Compound	Space group	Case	Method	Result
hcp copper	-	biaxially strained by +3% in the (11$\bar{2}$0) plane	GFN1-xTB (tight binding)	energy relative to the unstrained cell 7.618 meV/atom; mean in-plane stress, positive in tension 2.970 GPa
AgNa7O4	R-3m	-	DFT (PBEsol)	elastic constant C11 49.14 GPa; elastic constant C12 29.97 GPa; elastic constant C13 25.38 GPa; elastic constant C33 46.91 GPa; elastic constant C44 1.37 GPa
MgCuZn2O4	Pm	-	DFT (PBEsol)	volume 11.7 Å³/atom
B82 InNi$_2$	-	at 6 GPa	TPSS	density of states within about 0.2 eV of the Fermi level 0.654 states/eV per atom